Simulation summary

Calculations on one triplet O2 molecule in amorphous Na2Si2O5 (at one cell's lowest site, centred 2.54 Å from the nearest atom of the undisturbed glass, closest contact O to Na 2.42 Å, at rest) with r2SCAN+rVV10 (remark: a learned potential made the glass; the search can miss sites where the gas takes an electron or reacts) yield a Bader charge of the molecule of -0.09 e, a share of the free molecule's spin that stays on it of 0.97, a bond length in the molecule of 1.231 Å, a largest displacement of an atom of the glass of 0.14 Å and a strain energy of the glass of 0.05 eV.

With r2SCAN + transition-state theory with a kT/h prefactor, we obtain for germanium dangling bond with two Ge neighbors and one O neighbor, near the interface between Ge(001) and GeO2 (0.9 Å into the Ge from interface 1, total charge 0, reaction: Ge-F + H2O → Ge-OH + HF) (remark: one path at one site in one model; not checked against measurements) a log10 of the zero-point-corrected forward rate per second (at 125 °C) of 3.8, a log10 of the zero-point-corrected forward rate per second (at 400 °C) of 7.8, a log10 of the zero-point-corrected reverse rate per second (at 125 °C) of 4.4 and a log10 of the zero-point-corrected reverse rate per second (at 400 °C) of 8.1.

Calculations on a 5-atom Sb cluster on bare Si(100), with buckled dimers (p(2×2)) (lowest flat-lying form) with r2SCAN+rVV10 yield a shortest Sb-Sb distance within the cluster of 2.82 Å, a shortest distance to a surface Si atom of 2.58 Å, a net Hirshfeld spin moment on the cluster of 0.8 μB and an adhesion energy against the free cluster frozen in this shape (positive if bound) of 9.46 eV.

Calculations on an N dangling bond (backed by three Ga) near the interface of Si3N4 on GaN(1-100) (0.8 Å into the GaN from interface 1) with HSE06 (remark: one site in one model; the carrier is trapped on other atoms nearby; this method failed its lab check on Si and SiC) yield a vertical level above valence band of GaN (charge +1 to 0) of 1.73 eV, a relaxation energy after the vertical transition (charge +1 to 0) of 0.76 eV and a mass-weighted displacement ΔQ between the charge states (+1/0) of 2.1 amu^½ Å.

With r2SCAN, we obtain for Sn on Ga's site next to Zn on Ga's site in beta-Ga2O3 [C2/m] (in its lowest form at each charge) (remark: the pair may not be bound; not checked against measurements) a relaxation volume (charge +2, Fermi level at the valence band top) of 10.0 Å³ and a relaxation volume (charge +2, Fermi level at the conduction band bottom) of 24.4 Å³.

With r2SCAN+rVV10, we obtain for a (0001) slab in vacuum with 6 cation layers cleaved from bulk wurtzite GaN (space group P6_3mc) (2×2 cell, with 4 × (Cl⁻ added on the positive face and H⁺ added on the negative face) per 35 Å² cell) (remark: not checked against measurements; the relaxation didn't fully converge) a polar displacement in the film's middle as a share of the bulk's (along the bulk's direction) of 108 %, a polar displacement of the cations relative to the anions in the film's middle (in-plane magnitude) of 0.000 Å and a polar displacement of the cations relative to the anions in the film's middle (toward the positive face) of 0.690 Å.

Calculations on thermal ALD of CuAl on Al/Cu-terminated η2-CuAl(001) (axes b < c < a) from Cu(hfac)2, then Al(CH3)3, then H2 (doses: 10 Pa for 2 s then 100 Pa for 10 s then 100 Pa for 10 s, with 5 s purges, hfac: hexafluoroacetylacetonate) with a mean-field microkinetic model on r2SCAN+rVV10//rev-vdW-DF2 (worse than guessing on published processes) (remark: this model missed its lab check; the precursor already loosens a ligand as it lands; the model has no sink for the precursor's carbon, so any that stays limits growth; saturation is unsure, as dense layers rebuild the surface; the cycles deposit an excess of the co-reactant's metal, with solid Al2O3 favoured; the co-reactant alone keeps depositing its own metal) yield a net Al growth per cycle (400 °C) of 68 atoms/nm² and a net Cu growth per cycle (400 °C) of 0.00 atoms/nm².

Calculations on the loss of one H atom from adsorbed C2H5 to the Rh(100) surface, leaving CH3CH* and H* with optB88-vdW//rev-vdW-DF2 (remark: the same calculation in rev-vdW-DF2 missed its lab check) yield an activation barrier from the adsorbed reactant of 0.30 eV.

With RPBE on r2SCAN geometries, we obtain for Cr on Sc's site in ScAl [Pm-3m] (remark: not checked against measurements) a solution energy (against bulk Cr and bulk Sc) of 1.22 eV.

With optB88-vdW//rev-vdW-DF2, we obtain for the transfer of one hydrogen atom from (CH3)3CNH2* to the surface, leaving CH3C(CH2)(CH3)NH2*, on Ru(0001) initially covered with 1.9 Cp rings/nm² (1.59 nm² cell) (remark: the same calculation in rev-vdW-DF2 missed its lab check on clean surfaces' barriers; the clean surface's cell may differ in width) an energy of the transition state less that on the clean surface, both relative to the gas of 0.41 eV.

Calculations on a nearest-neighbor C_N–O_N pair in wurtzite AlN (charge +1, spin 1/2, about C1 symmetry, nucleus: Al with 3 N at 1.88 to 1.90 Å and 1 C at 1.95 Å, 1.95 Å from the atom with the most spin) with DD-PBE0 on HSE06 geometries yield a quadrupole coupling eQVzz/h of ²⁷Al of 3.46 MHz and a net spin on the atom (in its Voronoi cell) of 0.006 electrons.

With PBEsol on r2SCAN geometries, we obtain for migration of the Sn interstitial in N1 V2 [#162] (remark: not checked against measurements) a migration barrier (within the (001) plane) of 2.36 eV, a upper bound on the migration barrier (in all three dimensions) of 3.30 eV and a solution energy at the highest saddle (against bulk Sn) of 9.72 eV.

With r2SCAN+rVV10, we obtain for the etch step (*N)2(*NH)SiH + H2O(g) → (*N)2SiH(OH)···*NH2 (H2O adding across the Si-N back bond (to *NH)) on β-Si3N4(0001) with 6.0 Si-H and 6.0 NH per nm² (1.50 nm² cell) a length of the new Si-O bond in the product of 1.72 Å and a length of the new N-H bond in the product of 1.02 Å.

With r2SCAN on HSE06 geometries, we obtain for Ga on Si's site next to interstitial Na in α-quartz SiO2 [P3221] (charge +1, spin 1/2, about C1 symmetry, nucleus: O with 2 Si at 1.59 to 1.62 Å, 2.61 Å from the atom with the most spin) (remark: HSE06, which gave the structure, may spread the hole too far; in a test radical the isotropic part was over 25% off the all-electron value) an isotropic ¹⁷O hyperfine coupling a of -2.37 MHz and an axial ¹⁷O hyperfine coupling b (A∥ = a + 2b) of -6.36 MHz.

Calculations on a single Sb adatom on a WS2 monolayer with r2SCAN+rVV10 in VASP (remark: this method missed its lab check on barriers; the search for paths was incomplete) yield a hopping diffusion barrier in the easiest direction of 0.009 eV.

With r2SCAN+rVV10, we obtain for EtSH adsorbed on fluorinated anatase TiO2(001), with 4.7 terminal F per nm² (coverage 0.78 per nm², intact) (remark: the real surface's reconstruction is left out) a deformation energy of the surface of 0.65 eV, a deformation energy of the adsorbate of 0.03 eV, an interaction energy of the deformed adsorbate and surface of -1.65 eV and a nonlocal dispersion term of the adsorption energy of -0.34 eV.

With HSE06 on r2SCAN geometries, we obtain for substitutional Ta on the Si site at a perfect screw dislocation in C1 Si1 [#216] (Burgers vector 1/2⟨110⟩, line along ⟨110⟩, core structure: glide set, reconstructed with a double period, one defect per 12.3 Å of line) (remark: the same calculation in r2SCAN missed its lab check in Si) a binding energy to the dislocation (positive if they attract, Fermi level 0.49 eV above the valence band) of 1.23 eV and a binding energy to the dislocation (positive if they attract, Fermi level 2.23 eV above the valence band) of 1.49 eV.

With PBEsol ΔSCF on HSE06 geometries, we obtain for an O atom (bonded to 4 Hf at 2.04 to 2.41 Å; 2.6 Å from the defect's centre; 3.4 Å into the amorphous HfO2 from the interface) at an O vacancy (charge 0; 2.7 Å into the amorphous HfO2 from the interface) in a stack of HfO2 on (001) silicon (remark: atoms' shifts narrowly missed their lab check; one small model of the interface) a core-level O 1s binding-energy shift (relative to the mean line inside the amorphous HfO2 without the defect) of -0.24 eV, an initial-state part of the O 1s shift (relative to the mean line inside the amorphous HfO2 without the defect) of -0.03 eV and a final-state (screening) part of the O 1s shift (relative to the mean line inside the amorphous HfO2 without the defect) of -0.21 eV.

With rev-vdW-DF2, we obtain for the CH3CH2CH3* → CH3CH2CH2* + H* step on the (101) face of Al/Cu-terminated θ-CuAl2 (remark: not checked against measurements) a reaction energy (each species adsorbed separately) of 0.19 eV.

Calculations on Mo solute in C1 Hf1 [#225] (rich limits set by the pure elements or spontaneous vacancies, ignoring other compounds) with r2SCAN (remark: this method missed its lab check; this route is in doubt) yield an equilibrium activation energy of diffusion by Hf vacancies, from its most stable site (Hf-rich) of 13.25 eV and an equilibrium activation energy of diffusion by Hf vacancies, from its most stable site (C-rich) of 11.81 eV.

With harmonic transition-state theory on rev-vdW-DF2, we obtain for SiH3CH3* → CH3* + SiH3* on silicon-terminated tetragonal MoSi2(112) with 6.5 preadsorbed Br/nm² (1.24 nm² cell) (remark: this method missed its lab check on clean surfaces' barriers; the surface itself rearranges; the layer rearranges into a higher form than its reference, and a lower one may exist; the layer has a lower arrangement that the search missed) a log10 of the backward rate constant in s⁻¹ (300 °C, per site at unit coverages) of -10.2.

Calculations on an O atom (bonded to 2 In and 1 Ga; 3.72 Å from the defect) at interstitial H (charge +1; as a hydroxyl; nearest metals Ga at 2.5 Å, In at 2.5 Å, In at 2.6 Å, In at 2.6 Å and In at 3.1 Å) in amorphous In-Ga oxide (In:Ga = 3:1) with LAK on r2SCAN geometries (remark: such values missed their lab check; a learned potential made the glass) yield a quadrupole coupling C_Q of ¹⁷O of 3.93 MHz.

With PBEsol ΔSCF on r2SCAN geometries, we obtain for Ba on Hf's site next to interstitial F in monoclinic HfO2 [P21/c] (charge -3, on the O site with 3 Hf at 2.04 to 2.14 Å, atom: F with 3 Hf at 2.19 to 2.59 Å, 7 O at 2.32 to 2.81 Å and 1 Ba at 2.54 Å, part of the defect) (remark: such values missed their lab check, which had only other elements) a core-level F 1s binding-energy shift (relative to F on O's site at charge +1) of -2.14 eV.

Calculations on a free-standing (0001) La2O3 slab (hexagonal, P-3m1) comprising 4 cation layers (indexed on a 3.9 × 3.9 × 6.1 Å cell, 2×2 cell, with 3 HF taken up on each face per 53 Å² cell) with PBEsol on r2SCAN+rVV10 geometries (remark: not checked against measurements; the film left that phase as it relaxed, and what it became depends on the search; the phase may yet survive in DFT) yield an excess energy per surface area (mean of both faces, relative to the crystal and free HF at 0 K) of -1.040 J/m², an energy relative to the bulk hexagonal (P-3m1) phase and free HF at 0 K of -433.6 meV per cation and an energy change from the bare film (per HF taken up, negative if favorable) of -2.039 eV.

With HSE06 (partly with r2SCAN force constants) + T-matrix and Boltzmann transport, we obtain for the Te_Ge defect in diamond-cubic Ge [#227] (charge +1, 1 unpaired electron, no free-carrier scattering, 1e20 defects/cm³) (remark: the same calculation in r2SCAN missed its lab check on dopants that give free carriers; leaves out scattering by the defect's spin or reorientation; from a small supercell, whose images affect the defect strongly) a mean phonon-defect scattering rate (0.5 THz) of 0.061 ns⁻¹, a mean phonon-defect scattering rate (1 THz) of 1.2 ns⁻¹, a mean phonon-defect scattering rate (1.5 THz) of 15 ns⁻¹, a mean phonon-defect scattering rate (2 THz) of 77 ns⁻¹, a mean phonon-defect scattering rate (3 THz) of 38 ns⁻¹ and a mean phonon-defect scattering rate (4 THz) of 23 ns⁻¹.

With HSE06, we obtain for the Mo_In defect in ordered In0.25Al0.75As [#215] (an ordered alloy) an emission width at 300 K (electron capture at charge +1) of 0.25 eV.

Calculations on the reactant complex of the gas-phase abstraction Ru(C2H5)Cp(CO)2 + Cl → Ru(CH3CH)Cp(CO)2 + HCl (doublet) with ωB97X-D3(BJ) yield an entropy at 298 K and 1 bar relative to the separated reactants of -115.6 J/(mol K), a Ru-Cl distance (additional bond between the two reactants) of 2.70 Å, a Ru-Cl Mayer bond order (additional bond between the two reactants) of 0.58, a total Hirshfeld charge on the first reactant's atoms of 0.35 e and a net spin population on the first reactant's atoms of 0.74.

Calculations on the reaction Ni(dmap)2* → Ni(CH3N(CH3)CH2C(CH3)O)(dmap)* + H* on Ni/Si-terminated NiSi(111) precovered with 2.6 H per nm² (1.54 nm² cell, dmap: 1-dimethylamino-2-propoxide) with r2SCAN+rVV10//rev-vdW-DF2 (remark: the same calculation in rev-vdW-DF2 missed its lab check on clean surfaces' barriers; the layer rearranges into a higher form than its reference, and a lower one may exist) yield an activation barrier from the adsorbed reactant of 1.87 eV and an energy of the transition state relative to the gas-phase reactant of -2.41 eV.

Calculations on a shorted FeCAP made of (111)-oriented Pca21 HfO2 and Ru(0001) electrodes (6 cation planes thick, hcp Ru strained to fit the film, abrupt single-domain model, polarization counted from cubic fluorite, with 1/2 O removed for each outermost cation at its top interface, polarized toward the top interface) with PBEsol on r2SCAN+rVV10 geometries (remark: not checked against measurements) yield a shift of the top interface's electron barrier from the stoichiometric interface's of -0.42 eV.

Calculations on an O atom (bonded to 1 Al at 2.01 Å, 1 Ti at 2.03 Å and 2 Hf at 2.09 to 2.12 Å; 2.4 Å from the defect's centre; 1.5 Å into the monoclinic HfO2(001) from the electrode's outer plane) at interstitial H (1.8 Å into the monoclinic HfO2(001) from the electrode's outer plane) in a stack of m-phase HfO2(001) contacted on both sides by Ti3AlC(001) with r2SCAN ΔSCF (remark: atoms' shifts narrowly missed their lab check; one small model of the interface; the stack's own moments are left out; the oxide's binding energies are probably too high) yield a core-level O 1s binding energy (from the Fermi level, calibrated to one measured line) of 531.31 eV.

Calculations on an O atom (neighbours Ga at 1.86 Å (which has 4 O), Ga at 1.88 Å (4 O), Ga at 1.92 Å (4 O)) in a-In–Ga–Zn–O with cation ratio In:Ga:Zn = 1:4:1 (defect-free, quenched sample 2, 1 eV broadening, energy scale calibrated to ZnO's measured peak) with LAK with a full core hole on r2SCAN geometries (remark: such values missed their lab check; a learned potential made the glass) yield an onset of the O K-edge absorption (where the cross-section reaches 0.25 Mb) of 533.08 eV, a centroid of the O K-edge absorption (over 528 to 548 eV) of 538.88 eV, a peak energy of the O K-edge absorption (1st of 3 peaks) of 534.8 eV, a peak energy of the O K-edge absorption (2nd of 3 peaks) of 538.1 eV and a peak energy of the O K-edge absorption (3rd of 3 peaks) of 542.3 eV.

Calculations on Si nitride Si-N bond cleavage by HF2⁻ (Si(NH2)2(OH)-NHSiH3 cluster, aqueous phase) (2 further explicit waters, etchant at 1 mol/L, an alternative to the lowest path found, associative path) with ωB97M-V/C-PCM//B3LYP-D4 (remark: this method missed its lab check; ωB97M-V's Si-N barriers are far below those from measured etch rates) yield a Gibbs energy barrier at 25 °C (largest rise from the reactants or any minimum reached first) of 90.5 kJ/mol.